First-principles data

The reaction NH3(g) + CH3* → NH2* + CH4(g) (exchange with a surface group; the molecule's H atom bonds to the surface group's C atom, and the rest of the molecule stays on the surface) at a surface Ga atom on otherwise uncovered (10$\bar{1}$0) GaN at a lateral lattice strain of −1.5% (H adsorbed on a neighbouring N atom, 1.28 nm² slab cell) was studied in HSE06-D3(BJ)//r2SCAN+rVV10 (remark: not checked against measurements; a higher saddle may lie on the way; the barrier may be largely the molecule's release from another site; the saddle covers only a later part of the step; the saddle covers only part of the step), where its reverse activation energy from the adsorbed products equals 0.57 eV.
The etch step (*N)2Si(OH)2 + H2O(g) + NH3(g) → (*N)Si(OH)3 + *NH + NH3(g) (H2O breaking the Si-N back bond, with NH3 as the proton's relay; once the site has reacted with 1 H2O; the site also has a dative bond to *NH2) on β-Si3N4(0001) with 6.0 NH2 and 6.0 NH per nm² (1.50 nm² cell) was studied in HSE06-D3(BJ)//r2SCAN+rVV10 (remark: r2SCAN+rVV10 missed its lab check on barriers; a barrierless path may exist; a higher saddle may lie on the way; a lower path may exist; other bonds change too; the saddle covers only a later part of the step; the saddle covers only part of the step), where its reverse activation energy from the adsorbed products equals 3.62 eV.
Within ωB97M-V//r2SCAN+rVV10, the reaction OH* + MeSO3H → O3SMe* + H2O (surface group's replacement) on hydroxylated bixbyite Y2O3(111), with 3.1 bridging OH per nm² (1.94 nm² cell) (remark: not checked against measurements; a barrierless path may exist; a higher saddle may lie on the way; a lower path may exist; the product isn't quite the equation's; the saddle covers only a later part of the step; the saddle covers only part of the step; the saddle may be that of another motion) is found to have a reverse activation energy from the adsorbed products of 0.82 eV.
The reaction Al-O-H* + SiMe3(NMe2) → Al-O-SiMe3* + HNMe2 (next cycle's ligand exchange; following O-H* + AlMe3 → O-AlMe2* + CH4 and then O-AlMe2* + H2O → O-AlMe(OH)* + CH4 and then O-AlMe(OH)* + H2O → O-Al(OH)2* + CH4; the grafted Al is bonded to one O and one OH of the surface) on SiO$_2$(101) (α-cristobalite, 4.9 single silanols/nm²) (simulation cell of area 1.63 nm²) was studied in r2SCAN+rVV10 (remark: this method missed its lab check on barriers; a higher saddle may lie on the way; the barrier may be largely the molecule's release from another site; the saddle covers only a later part of the step; the saddle covers only part of the step; the starting surface has a lower form), where its reverse activation energy relative to the adsorbed products equals 1.05 eV.
The reaction H2 → H* + H* (dissociative adsorption) on bare wurtzite ZnO(10-10) (1.34 nm² cell) was studied in r2SCAN+rVV10 (remark: this method missed its lab check on barriers; a product with both H on O may be much lower), where its activation energy of the backward reaction equals 0.37 eV.
Within HISS, an unsaturated bond on a Ga atom bonded to three As atoms, close to the interface of HfO$_2$ on GaAs(110) (1.0 Å into the GaAs from interface 2, the lower (110) face of GaAs against HfO2, total charge 0, reaction: Ga• + H2O → Ga-OH + H) (remark: one path at one site in one model; the dangling bond's spin starts on another atom; the released atom ends up bonded, not free; not checked against measurements) is found to have a reverse energy barrier of 1.13 eV.
Within HSE06, a regular O atom near the interface of SiO2 on the polar faces of 4H-SiC (0.9 Å into the amorphous SiO2 from interface 1, the Si face, (0001), of 4H-SiC against SiO2, total charge +1, reaction: H in a bond of the channel → H on the interface's O) (remark: one path at one site in one model; not checked against measurements) is found to have a reverse energy barrier of 1.17 eV.
an unsaturated bond on a Ga atom bonded to three N atoms, close to the interface of HfO$_2$ on GaN(0001) (0.7 Å into the GaN from interface 1, the Ga face, (0001), of GaN against HfO2, total charge 0, reaction: Ga• + NH3 → Ga-NH2 + H) was studied in RPBE (remark: one path at one site in one model; the released atom ends up bonded, not free; the products have a lower arrangement; the end differs between HSE06 and r2SCAN; not checked against measurements), where its reverse energy barrier equals 0.37 eV.
A Si dangling bond (backed by three Si, a model of the Pb1 centre) near the interface of structural model 3 of the Si(001)/SiO$_2$ interface (1.0 Å into the Si from interface 1, total charge -1, reaction: Si-H → bare Si + H in a nearby bond) was studied in HSE06 (remark: one path at one site in one model; the bonds that change differ from those named; this method missed its lab check), where its reverse energy barrier equals 0.23 eV.
Within HSE06-D3(BJ)//r2SCAN+rVV10, the etch step (*Si)2SiF2 + Br2(g) → (*Si)SiBrF2 + *SiBr (Br2 breaking the Si-Si back bond; once the site has reacted with 1 F2) on Si(111), with one F on each top Si atom (1.15 nm² cell) (remark: r2SCAN+rVV10 missed its lab check on barriers; a lower path may exist; an adsorbed atom starts beneath the surface; other bonds change too) is found to have a reverse activation barrier of 1.71 eV.
Within HSE06, a near-interfacial As-centered dangling bond (back-bond atoms: 2 Ga) in Al$_2$O$_3$-covered, As-terminated GaAs(001) (0.7 Å into the GaAs from interface 1, the upper As-terminated (001) face of GaAs against Al2O3, total charge 0, reaction: As-H → bare As + H on a nearby anion) (remark: one path at one site in one model; the atom ends bonded to another, not bare; not checked against measurements) is found to have a reverse energy barrier of 0.36 eV and an E$_{FS}$ − E$_{IS}$ of 1.12 eV.
Within HSE06, an O vacancy near the interface of amorphous Al2O3 on β-Ga2O3(-201) (0.7 Å into the amorphous Al2O3 from interface 2, total charge +2, reaction: H in the O vacancy + H on a nearby anion → the vacancy + H2) (remark: one path at one site in one model; not checked against measurements) is found to have a reverse energy barrier of 0.14 eV.
an O vacancy near the interface of HfO2/SiO2 on Si0.75Ge0.25(001) strained to Si (2.6 Å into the amorphous SiO2 from interface 1, the upper (001) face of Si0.75Ge0.25 against SiO2, total charge 0, reaction: among the atoms of Si-Si + HF, a step that breaks F-H and forms Hf-O, O-Hf, Si-H and Si-F) was studied in r2SCAN+rVV10 (remark: one path at one site in one model; a more direct path may be much lower; not checked against measurements), where its reverse energy barrier equals 4.41 eV.
The reaction SiH4(g) + H* → SiH3* + H2(g) (exchange with a surface group; the molecule's Si atom gives one of its own H atoms to the leaving group, and takes the surface's) at a surface Si atom on H-covered 4H-SiC(0001) (0.98 nm² cell) was studied in rev-vdW-DF2//r2SCAN+rVV10 (remark: not checked against measurements; the path's product lies well above the lowest), where its reverse activation energy from the adsorbed products equals 0.47 eV.
Within RPBE, a Ga dangling bond (backed by two As and one O) near the interface of Al2O3 on cation-terminated In0.5Ga0.5As(001) (0.5 Å into the In0.5Ga0.5As from interface 1, the upper cation-terminated (001) face of In0.5Ga0.5As against Al2O3, total charge 0, reaction: among the atoms of Ga• + HCl, a step that breaks As-In, In-O, O-Al and Cl-H and forms In-O, In-Cl, Ga-H and Al-O) (remark: one path at one site in one model; a more direct path may be much lower; an end point may not be fully relaxed; not checked against measurements) is found to have a reverse energy barrier of 0.10 eV.
Within HSE06, a regular Hf–O bond near the HfO$_2$/Si(001) interface (1.7 Å into the amorphous HfO2 from interface 1, the upper (001) face of Si against HfO2, total charge 0, reaction: among the atoms of Hf-O + H2O, a step that breaks Si-O, Hf-O and O-H and forms Si-O, Si-O and O-H) (remark: one path at one site in one model; a more direct path may be much lower; the climb out of an intermediate well exceeds this barrier; more than one step, with one saddle converged; not checked against measurements) is found to have a reverse energy barrier of 0.09 eV.
The etch step (*Ge)Ge(OH)3 + HF(g) → *GeH + GeF(OH)3(g) (HF breaking the last Ge-Ge back bond; once the site has reacted with 2 H2O) on H-terminated Ge(100)-(2×1) (one H per dimer atom) (in-plane cell area of 1.28 nm²) was studied in HSE06-D3(BJ)//r2SCAN+rVV10 (remark: r2SCAN+rVV10 missed its lab check on barriers; may include the relief of strain in an etched pit), where its reverse activation energy relative to the adsorbed products equals 1.88 eV.
Within HSE06-D3(BJ)//r2SCAN+rVV10, the ligand transfer O* + MoF6 → O-MoF5* + F*, which hands F to a top Mg atom (originally bonded to 5 O) on bare MgO(100) (1.41 nm² cell) (remark: not checked against measurements; a higher saddle may lie on the way; a lower path may exist; includes a rearrangement of the surface; its electronic state is in doubt; the path was followed in a higher electronic state) is found to have a reverse activation barrier, E$_a$,rev of 0.15 eV.
Within RPBE, a Si dangling bond (Si_2O≡Si•) near the interface of the HfO$_2$/SiO$_2$ stack with Si(001) (model 2) (0.5 Å into the Si from interface 1, the upper (001) face of Si against SiO2, total charge 0, reaction: Si• + HF → Si-F + H) (remark: one path at one site in one model; the released atom ends up bonded, not free; not checked against measurements) is found to have a reverse energy barrier of 2.66 eV.
The reaction Sb(CH3)3(g) → Sb(CH3)2* + CH3* (dissociative adsorption) at two atoms of one trimer (bare As and bare As) on clean (111)B surface of GaAs with 2×2 reconstruction (surface supercell of 1.66 nm²) was studied in HSE06-D3(BJ)//r2SCAN+rVV10 (remark: r2SCAN+rVV10 missed its lab check on barriers; a lower path may exist; other bonds change too), where its barrier for the reverse reaction equals 1.72 eV.
germanium dangling bond with two Ge neighbors and one O neighbor, near the interface between Ge(001) and Al$_2$O$_3$ (0.3 Å into the Ge from interface 2, the lower (001) face of Ge against Al2O3, total charge 0, reaction: Ge-H → H in one of that atom's back bonds) was studied in HISS (remark: one path at one site in one model; the bonds that change differ from those named; the products have a lower arrangement; not checked against measurements), where its reverse energy barrier equals 0.45 eV and its E$_{FS}$ − E$_{IS}$ equals 0.90 eV.
Within rev-vdW-DF2//r2SCAN+rVV10, the etch step *Al + *OH + HF(g) + H2O(g) → *Al-F + H2O(g) + H2O(g) (HF turning OH into H2O, with H2O as the proton's relay) on hydroxylated (1$\bar{1}$02) surface of α-Al$_2$O$_3$, with terminal and bridging OH at 4.1 and 4.1 nm⁻² respectively (in-plane cell area of 1.22 nm²) (remark: not checked against measurements; a higher saddle may lie on the way; the barrier may be largely the molecule's release from another site; the saddle covers only a later part of the step; the saddle covers only part of the step) is found to have a reverse activation energy relative to the adsorbed products of 2.20 eV.
Within HSE06-D3(BJ)//r2SCAN+rVV10, the etch step *PH2 + *PH → *P + PH3(g) (PH3 forming from PH2 and a neighbouring PH; once the site has reacted with 3 HF) on bare InP(110) (1.47 nm² cell) (remark: not checked against measurements; a higher saddle may lie on the way; the initial surface may have a lower form; the reference surface relaxed to a lower form; the saddle covers only a later part of the step; the saddle covers only part of the step) is found to have a reverse activation energy from the adsorbed products of 0.40 eV.
Within RPBE//r2SCAN+rVV10, the ligand transfer F* + SiHCl(CH3)2 → H* + SiFCl(CH3)2, which hands H to a top La atom (originally bonded to 9 F) on (0001)-oriented LaF$_3$ surface (cell area 1.33 nm²) (remark: r2SCAN+rVV10 missed its lab check on barriers; a higher saddle may lie on the way; a lower path may exist; the barrier may be largely the molecule's release from another site; the saddle covers only a later part of the step; the saddle covers only part of the step) is found to have a reverse activation energy from the adsorbed products of 0.42 eV.
Within r2SCAN+rVV10, the etch step *InCl2 + HCl(g) → *InCl2-Cl + H (on 1 O) (HCl splitting its H-Cl bond; once the site has reacted with 2 HCl) on bare bixbyite In2O3(111) (1.78 nm² cell) (remark: not checked against measurements; other bonds change too; the product isn't quite the equation's; the reference surface relaxed to a lower form) is found to have a reverse activation barrier of 0.81 eV.
The ligand transfer F* + BCl3 → Cl* + BFCl2, which hands Cl to a top Zr atom (originally bonded to 5 F and 3 O) on ZrO$_2$($\bar{1}$11) (monoclinic, fluorinated surface, 18.0 F/nm²) (cell area 1.33 nm²) was studied in RPBE//r2SCAN+rVV10 (remark: r2SCAN+rVV10 missed its lab check on barriers; a higher saddle may lie on the way; the starting site has a lower form; the surface is metastable, as it has a lower form), where its reverse activation energy from the adsorbed products equals 0.04 eV.
a near-interface Ga dangling bond with three N back-bonds at SiO$_2$ on both polar faces of Al$_{0.25}$Ga$_{0.75}$N (0.6 Å into the Al0.25Ga0.75N from interface 1, the metal face, (0001), of Al0.25Ga0.75N against SiO2, total charge 0, reaction: among the atoms of Ga• + H2O, a step that breaks Ga-O and O-H and forms Al-O, Ga-H, Ga-O and Ga-O) was studied in RPBE (remark: one path at one site in one model; a more direct path may be much lower; may include a change elsewhere in the stack; the products have a lower arrangement; not checked against measurements), where its reverse energy barrier equals 0.04 eV.
The ligand transfer Cl* + SiI(CH3)3 → I* + SiCl(CH3)3, which hands I to a top Hf atom (originally bonded to 4 O and 3 Cl) on chlorinated m-HfO$_2$($\bar{1}$11), Cl areal density 9.2 × 10¹⁴ cm⁻² (cell area 1.31 nm²) was studied in HSE06-D3(BJ)//r2SCAN+rVV10 (remark: r2SCAN+rVV10 missed its lab check on barriers; a far lower form of the product probably exists; a lower path may exist; includes the strain of a crowded layer), where its E$_a$,rev (from an intermediate) equals 0.20 eV.
The reaction N2H4(g) → NH2* + NH2* (dissociative adsorption; NH2 goes to the Al atom and NH2 to the N atom) at two bonded surface atoms (bare Al and bare N) on AlN(10$\bar{1}$0) surface without adsorbates (surface supercell of 1.23 nm²) was studied in r2SCAN+rVV10 (remark: this method missed its lab check on barriers; a lower path may exist; a spin crossing wasn't calculated; one fragment hasn't reached its own site; other bonds change too), where its barrier for the reverse reaction equals 1.25 eV.
an O3≡Si• dangling bond near the SiO$_2$/Si$_{0.75}$Ge$_{0.25}$(001) interface, with the Si$_{0.75}$Ge$_{0.25}$ pseudomorphically strained to Si (3.6 Å into the amorphous SiO2 from interface 2, total charge 0, reaction: Si• + H2O → Si-OH + H) was studied in r2SCAN (remark: one path at one site in one model; the bonds that change differ from those named; the released atom ends up bonded, not free; more than one step, with one saddle converged; not checked against measurements), where its reverse energy barrier equals 1.94 eV.
O vacancy in the vicinity of the a-SiO$_2$/a-HfO$_2$ interface (model no. 2) (0.3 Å into the amorphous HfO2 from interface 1, total charge 0, reaction: the O vacancy + H2 → 2 H on its cations) was studied in RPBE (remark: one path at one site in one model; the H2 is bound to the site; may include a change elsewhere in the stack; a doubtful saddle; no saddle lies above both ends; not checked against measurements), where its reverse energy barrier equals 1.00 eV.
The reaction OH* + AcOH → OAc* + H2O (surface group's replacement) on anatase TiO$_2$(001) surface hydroxylated with 4.7 singly coordinated (terminal) OH per nm² (surface supercell of 1.28 nm²) was studied in RPBE//r2SCAN+rVV10 (remark: not checked against measurements; a higher saddle may lie on the way; the saddle covers only a later part of the step; the saddle covers only part of the step), where its reverse activation energy from the adsorbed products equals -0.12 eV.